1. β-Ga2O3 [C2/m], In on Ga's site next to interstitial O, charge -1, spin 1/2, on the Ga site with 6 O at a mean 2.00 Å, about C1 symmetry, nucleus: O with 2 Ga at 2.02 to 2.10 Å, 2 O at 2.15 to 2.16 Å and 1 In at 2.29 Å, part of the defect and with the most spin: hybrid DFT (HSE06) (remark: this charge is never the stable one) PAW-sphere p spin population of the atom 0.591 electrons
2. Ga vacancy decorated with 2 H atoms near the Al2O3/GaN(0001) interface, 0.8 Å into the GaN from interface 1, the Ga face, (0001), of GaN against Al2O3: DFT (r2SCAN) (remark: one site in one model; not checked against measurements) binding energy against dissociation into 2 free H atoms (positive = bound), with charge -1 conserved 9.60 eV, dissociation energy into 2 free H atoms, Fermi level at midgap of GaN 9.60 eV
3. aluminum nitride, C substitutional on N neighboring an O substitutional on N (C(N)–O(N)), charge -1, spin 1/2, about Cs symmetry, nucleus: O with 4 Al at 1.84 to 2.03 Å, part of the defect, 2.02 Å from the atom with the most spin: DD-PBE0 on HSE06 geometries (remark: this charge is never the stable one) a_iso(¹⁷O) -221 MHz, ¹⁷O dipolar hyperfine coupling T (A∥ = a_iso + 2T) -10.2 MHz, ¹⁷O nuclear quadrupole coupling e²Qq/h -0.39 MHz, ∫(ρ↑ − ρ↓) dV over the atom's Voronoi cell 0.104 electrons
4. amorphous Ga-Zn oxide (Ga:Zn = 2:1), O atom (bonded to 2 Ga and 1 Zn at 1.85 to 2.00 Å), defect-free, quenched sample 3: LAK on r2SCAN geometries (remark: such values missed their lab check; a learned potential made the glass) C_Q(¹⁷O) 4.93 MHz
5. tantalum mononitride [No. 189], interstitial O diffusion, on the way O takes a site of N and pushes that atom out, in the fastest direction, within the (001) plane: RPBE + harmonic transition-state theory on rescaled r2SCAN geometries and vibrations (remark: not checked against measurements; a lower path may have been missed) log10 of the diffusion coefficient in m²/s at 100 °C -64.8, log10 of the diffusion coefficient in m²/s at 400 °C -38.2, log10 of the diffusion coefficient in m²/s at 800 °C -25.8, diffusion E_a (local Arrhenius slope, 400 °C) 4.43 eV, base-10 logarithm of the Arrhenius prefactor for diffusion in m²/s at 400 °C -5.0
6. clean Si(001)-(2×1) surface, band of the wag of SiH2 bonded to C and Ge (mixed with the rock of CH3 bonded to Si; Si-C stretch of CH3 bonded to Si; one mode per cell) at the reacting site after the step SiH3CH3(g) → SiH2CH3* + H* (at neighbouring atoms of two dimers in one row (bare Ge and bare Ge)), 2.4 nm² cell: r2SCAN+rVV10 (remark: the product may have lower forms) participation of the named motion in the band 43 %
7. clean TiN(100) surface, Cl atom (bonded to Ti of the surface) of the adsorbed product of the step TiCl4 → TiCl3* + Cl*, coverage 0.86 per nm²: r2SCAN ΔSCF on r2SCAN+rVV10 geometries (remark: not checked against measurements; not fully relaxed in its magnetic state; the product may have lower forms) BE(Cl 2p3/2) + Φ(adsorbate-free surface) − BE(Cl 2p3/2, Cl bonded to Ti in TiCl4 gas) -5.37 eV, Cl 2p3/2 BE shift, initial-state part (adsorbate-free surface WF added, reference: Cl bonded to Ti in gas-phase TiCl4) -3.29 eV, electronic relaxation part of the work-function-corrected chlorine 2p3/2 XPS shift vs. Cl attached to Ti in TiCl4 vapour (Φ of the adsorbate-free surface added) -2.08 eV
8. HCOOH* → CHOH* + O* on Ir(111) precovered with 1.9 hfac nm⁻², 1.61 nm² cell, hfac: hexafluoroacetylacetonate: optB88-vdW//rev-vdW-DF2 (remark: the same calculation in rev-vdW-DF2 missed its lab check on clean surfaces' barriers; the clean surface's cell may differ in width) ΔE_a,app (covered − clean), with gas-phase reference states -0.02 eV
9. amorphous oxide with a metal composition of In:Ga:Zn = 3:1:2, Ga atom (with a share of the trapped electrons; neighbours O at 1.92, 1.94 and 2.05 Å; nearest metal In at 2.87 Å; 2.45 Å from the defect) at interstitial H (charge -1; as a hydroxyl; nearest metals Ga at 2.4 Å, Ga at 2.5 Å, In at 2.6 Å, In at 2.7 Å and Zn at 3.2 Å): HSE06 on r2SCAN geometries (remark: such values missed their lab check; a learned potential made the glass; it may ionize in a larger cell; metals trap two of the electrons, and in HSE06 such forms are almost never as stable as charge +1) ⁷¹Ga quadrupole coupling constant (C_Q) 14.9 MHz, electric field gradient asymmetry parameter 0.11
10. splitting of surface-bound SiF2CH3 into surface-bound SiFCH3 and one fluorine adatom on the molybdenum/silicon-terminated (110) face of tetragonal MoSi2: rev-vdW-DF2 (remark: not checked against measurements) reaction energy E_rxn, non-interacting separate adsorbates 0.53 eV
11. amorphous InGaZnO4 surface model (OH coverage = 6.9 nm⁻²), band of the W-F stretch of F bonded to W (mixed with the W-O stretch of OH bonded to Ga and W; skeletal bend at W bonded to five F and two O; the 3rd highest in wavenumber of 3 such; one mode per cell) at the reacting site before the step O-WF5* + H2O → O-WF4(OH)* + HF (earlier: WF6 binds at O-H and loses F as HF), 1.2 nm² cell: rev-vdW-DF2 (remark: such values missed their lab check in r2SCAN+rVV10; one small patch, and a learned potential made the glass) harmonic frequency 468 1/cm
12. h-boron nitride, Si substitutional on B neighboring a N monovacancy (Si(B)–V(N)), at the measured lattice, charge -1, spin 1/2, about C2 symmetry, nucleus: B with 3 N at 1.42 to 1.44 Å, 2.68 Å from the atom with the most spin, mean of 2 alike: hybrid DFT (HSE06) ¹¹B nuclear quadrupole coupling eQV_zz/h 3.74 MHz, asymmetry parameter η 0.15, ∫(ρ↑ − ρ↓) dV over the atom's Voronoi cell 0.015 electrons, net s-electron spin within the atom's projector augmented-wave sphere 0.001 electrons, PAW-sphere p spin population of the atom 0.009 electrons
13. amorphous In-Ga-Zn oxide (In:Ga:Zn = 10:1:1), In atom (bonded to 5 O at 2.06 to 2.28 Å), defect-free, quenched sample 6: r2SCAN with semicore states (remark: such values missed their lab check, which had only other elements; a learned potential made the glass) ¹¹⁵In quadrupolar coupling constant C_Q 202 MHz
14. 1 ML H(fcc)/Ru(0001), N atom (in C12H31MoN4, which has no bond to the surface; bonded to C and Mo; one of 2 alike) of reacted Mo(NtBu)2(NMe2)2 (turned into C12H31MoN4 (with H from the slab, with no bond to the surface)), coverage 0.63 per nm²: r2SCAN ΔSCF on r2SCAN+rVV10 geometries (remark: its lab check passed, but had no case like this; other products may be lower; a charge-transfer final state, so the main line may lie higher) N 1s binding energy (referenced to the Fermi level, calibrated to one measured line) 397.65 eV
15. RuO2 [P42/mnm], Ar trapped at a vacancy of Ru, Ar next to 6 O, including the vacancy's formation, Ar taken from Ar gas, removed Ru referred to the pure element: PBEsol on rescaled r2SCAN geometries (remark: not checked against measurements; run without spin, though r2SCAN would give the crystal moments) E_sol (no ZPE) 6.45 eV, ZPE-corrected solution energy (ZPE from r2SCAN) 6.50 eV
16. ZrSiO4 [I41/amd], Be on Zr's site, with the pure elements as reservoirs: hybrid DFT (HSE06) (remark: a hybrid suits this metal reservoir poorly; not checked against measurements) defect formation energy at mid-gap 7.11 eV, favoured charge state with the Fermi energy at the middle of the band gap -2 e, formation energy (charge +3, Fermi level at VBM) 8.04 eV, formation energy (charge +2, Fermi level at VBM) 8.25 eV, formation energy (charge 0, Fermi level at VBM) 10.54 eV, formation energy (charge -2, Fermi level at VBM) 13.57 eV
17. Zr(NEtMe)4 adsorbed on bare In0.5Ga0.5As(110), coverage 0.51 per nm², intact: RPBE-D3//r2SCAN+rVV10 (remark: the same calculation in r2SCAN+rVV10 missed its lab check; the alloy is an ordered stand-in) adsorption energy (negative if bound) -1.47 eV
18. phosphorus [No. 64], black-phosphorus-type structure, axes a < c < b, in shear on (010) along [101], other stresses relaxed: rev-vdW-DF2 (remark: the same calculation in r2SCAN+rVV10 missed its lab check) ideal shear strength (first maximum of the true stress) 0.76 GPa
19. gaseous LuOF, name: fluorooxolutetium: binary-encounter-Bethe (BEB) theory on G0W0 levels//ωB97X-D3(BJ) (remark: not checked against measurements) total EI cross section (70 eV) 7.98 Å², total EI cross section (100 eV) 8.28 Å², total EI cross section (200 eV) 7.52 Å², total EI cross section (500 eV) 5.26 Å², total EI cross section (1000 eV) 3.57 Å²
20. elementary step Al(CH3CH(CH2)CH3)Cl2* → AlCl2* + CH3CH(CH2)CH3* on Al-terminated D0_23 ZrAl3(110): rev-vdW-DF2 (remark: this method missed its lab check) reaction barrier measured from the adsorbed reactant 0.46 eV, E_a,app (from the gas-phase reactant) -1.64 eV
21. bare W(110), Mo atom (in C12H30MoN4; bonded to 4 N, and to W of the surface) of reacted Mo(NtBu)2(NMe2)2 (split into C10H24MoN3 (on W) and C2H6N (on W)), coverage 0.67 per nm²: r2SCAN ΔSCF on r2SCAN+rVV10 geometries (remark: its lab check passed, but had no case like this; its calibration, in a metal, may not carry over; other products may be lower; less sure for a transition metal in a compound) Mo 3d5/2 binding energy (referenced to the Fermi level, calibrated to one measured line) 228.44 eV
22. amorphous gallium zinc oxide with an atomic Ga:Zn ratio of 5:1, Ga atom (with a share of the trapped electrons; neighbours O at 1.86, 1.94 and 1.94 Å; nearest metal Ga at 2.54 Å; 4.01 Å from the defect) at interstitial H (charge -1; as a hydroxyl; nearest metals Ga at 2.3 Å, Ga at 2.3 Å, Zn at 3.0 Å, Ga at 3.0 Å and Ga at 3.1 Å): HSE06 on r2SCAN geometries (remark: such values missed their lab check; a learned potential made the glass; the structure isn't a minimum in HSE06; metals trap two of the electrons) ⁷¹Ga quadrupole coupling constant (C_Q) -25.5 MHz, electric field gradient asymmetry parameter 0.53
23. P42/mnm phase of SnO2 in which phosphorus substitutes for 2.08% of the tin atoms (5.7×10²⁰ dopants per cm³), periodic array of neutral dopants, at the undoped r2SCAN lattice, no spin-orbit coupling: TASK on r2SCAN geometries (remark: not checked against measurements) number of conduction electrons per impurity atom 1
24. OsAl [No. 221], vacancy-mediated Ga diffusion, on Al's site, paired with a vacancy of Al: DFT (r2SCAN) net Bader charge of the Ga atom in the transition state 0.62 e, Ga magnetic moment at the saddle point 0 μ_B, relaxation volume at the saddle point 1.6 Å3, d_min(Ga-Os) at the TS 2.57 Å, d_min(Ga-Al) at the TS 2.98 Å